First-principles data

crystal & symmetry & functional & result \\
\hline
aragonite-type AmBO3 & - & HSE06 & theoretical smallest direct gap 3.48 eV \\
Na2Br3Cl & #166 & HSE06 & theoretical smallest direct gap 2.77 eV \\
KZnP & P63/mmc & HSE06 & theoretical smallest direct gap 1.62 eV; theoretical density 3.04 g/cm³; E_hull (compound itself excluded from the hull) -92 meV/atom \\
CsFeBr4 & #62 & r²SCAN+U+rVV10 & theoretical smallest direct gap 2.23 eV \\
scheelite-type SrZnF4 & - & r²SCAN0 & theoretical smallest direct gap 8.85 eV; theoretical density 4.47 g/cm³; E_hull (compound itself excluded from the hull) 20 meV/atom \\
Li2Ni3O6 & C2/m & r²SCANh & theoretical smallest direct gap 0.48 eV; theoretical density 4.83 g/cm³ \\
Li2(N3)Cl & #131 & GGA-PBE & theoretical smallest direct gap 4.40 eV \\
RbAg2NbO4 & #121 & HSE06 & theoretical smallest direct gap 3.77 eV; theoretical density 5.45 g/cm³; E_hull (compound itself excluded from the hull) 66 meV/atom \\